{"formula": "wurtzite GaN", "sg": "P63mc", "case": "Li on Ga's site, net spin 1 μB at charge -1 and 0 μB at charge -2", "xc": "HISS", "remark": "this method missed its lab check", "ε(-1/-2) − E_v [eV]": 1.59, "E_c − ε(-1/-2) [eV]": 2.46}
{"formula": "O at the Se site of monolayer GeSe in its puckered, phosphorene-type phase (free-standing)", "xc": "rev-vdW-DF2", "remark": "an unsure charge correction; such values missed their lab check", "ε(+2/0) − E_v [eV]": -1.08, "E_c − ε(+2/0) [eV]": 2.27, "vacuum-aligned ε(+2/0) [eV]": -5.79, "ε(0/-2) − E_v [eV]": 1.37, "E_c − ε(0/-2) [eV]": -0.18, "vacuum-aligned ε(0/-2) [eV]": -3.34}
{"formula": "monoclinic As2Se3", "sg": "P21/c", "case": "H on Se's site, on the 4e site with 2 As neighbours at a mean 2.41 Å", "xc": "DFT-HSE06", "remark": "a charge may not be stable; this method missed its lab check", "ε(+1/0) − E_v [eV]": 0.94, "E_c − ε(+1/0) [eV]": 1.12, "ε(0/-1) − E_v [eV]": 1.13, "E_c − ε(0/-1) [eV]": 0.93}
{"formula": "added Ru atom in a-SiCN:H (H content 21 at.%)", "case": "averaged over the lowest-energy site in each cell", "xc": "HSE06 on r2SCAN geometries", "remark": "not checked against measurements; the glass is a bond-switching model; the guest binds to a flaw of the glass in some cells; an electronic state is unsure; charge or spin leaves the guest in some cells; inside a band", "ε(+4/+3) − E_v [eV]": -0.91}
{"formula": "diamond cubic Si", "sg": "Fd-3m", "case": "interstitial Ta, in its lowest form at each charge", "xc": "DFT-r2SCAN", "remark": "the spin is unsure", "ε(+2/+1) − E_v [eV]": 0.03, "shift per unit pressure of the (+2/+1) defect level measured from the valence band edge, E_T − E_V [meV/GPa]": -15, "∂(E_CBM − ε(+2/+1))/∂P [meV/GPa]": -2, "measured": "Si (Fd-3m): defect level above the valence band = 0.24 eV (for Ta, double donor, interstitial)"}
{"formula": "Pt adatom on free-standing monolayer h-BN", "xc": "dielectric-dependent range-separated hybrid r2SCAN", "remark": "such values missed their lab check", "ε(+1/0) − E_v [eV]": 1.20, "vacuum-aligned ε(+1/0) [eV]": -6.65, "ε(0/-1) − E_v [eV]": 5.39, "vacuum-aligned ε(0/-1) [eV]": -2.46}
{"formula": "zincblende zinc selenide", "sg": "F-43m, cubic", "case": "N at an interstitial site", "xc": "G0W0@r2SCAN + r2SCAN relaxation energies", "remark": "a lower state may be missing; the host's gap may be too narrow; not converged with the cell's size; not checked against measurements", "ε(0/-1) − E_v [eV]": 2.12}
{"formula": "free-standing ML GaS containing one (O2)_S center", "xc": "DFT-HSE06", "remark": "such values missed their lab check", "ε(0/-1) − E_v [eV]": 3.42, "E_c − ε(0/-1) [eV]": -0.18, "vacuum-aligned ε(0/-1) [eV]": -3.36}
{"formula": "O adatom on a freestanding GaSe monolayer", "xc": "r2SCAN+rVV10 + spin-orbit coupling", "remark": "the same atoms are lower as another defect; such values missed their lab check", "ε(0/-1) − E_v [eV]": 2.75, "E_c − ε(0/-1) [eV]": -0.19, "vacuum-aligned ε(0/-1) [eV]": -3.30, "ε(-1/-2) − E_v [eV]": 2.92, "E_c − ε(-1/-2) [eV]": -0.35, "vacuum-aligned ε(-1/-2) [eV]": -3.14}
{"formula": "alpha-quartz silica", "case": "Sb at the Si position, most stable geometry for each charge state", "xc": "DFT-r2SCAN", "remark": "not checked against measurements", "ε(+1/0) − E_v [eV]": 2.68, "shift per unit pressure of the (+1/0) defect level measured from the valence band edge, E_T − E_V [meV/GPa]": 76, "∂(E_CBM − ε(+1/0))/∂P [meV/GPa]": 17}
{"formula": "cobalt ad-atom on a single freestanding sheet of 2H-phase WSe2", "xc": "r2SCAN+rVV10", "remark": "such values missed their lab check", "ε(+1/0) − E_v [eV]": 0.75, "E_c − ε(+1/0) [eV]": 0.95, "vacuum-aligned ε(+1/0) [eV]": -4.60, "ε(0/-1) − E_v [eV]": 1.67, "E_c − ε(0/-1) [eV]": 0.04, "vacuum-aligned ε(0/-1) [eV]": -3.68}
{"formula": "wurtzite cadmium selenide", "sg": "P63mc, hexagonal", "case": "La at the Cd position", "xc": "DD-RSH-CAM + a hydrogenic model with r2SCAN's band mass", "remark": "spin-orbit coupling matters here, and is left out; less sure for a partly filled d or f shell; this method missed its lab check", "ε(+1/0) − E_v [eV]": 2.09, "E_c − ε(+1/0) [eV]": 0.02}